Calculated properties

Compound & Case & Theory & Remark & XPS binding-energy shift of Si 2p from the same atom's defect-free value [eV] \\
\hline
SiO2 on (11-20) 4H-SiC & Si atom (bonded to 3 O at 1.58 to 1.68 Å and 1 Si at 2.33 Å; 1.4 Å from the defect's centre; 1.6 Å into the amorphous SiO2 from the interface) at an O vacancy (charge 0; 2.0 Å into the amorphous SiO2 from the interface) in a stack & HSE06 ΔSCF & atoms' shifts narrowly missed their lab check; one small model of the interface; the frozen core made Si's shifts 12% too large in test molecules & -0.82 \\